At the r2SCAN meta-GGA level, intergranular diffusion of F along the Σ5 (001) twist grain boundary of fcc Rh (remark: this method missed its lab check) shows a diffusion barrier of the F_RhV_Rh pair along [310] of 1.16 eV, a diffusion barrier of the F_RhV_Rh pair along [-130] of 1.14 eV, an activation energy for migration of interstitial F along [310] of 0.89 eV and an activation energy for migration of interstitial F along [-130] of 0.89 eV.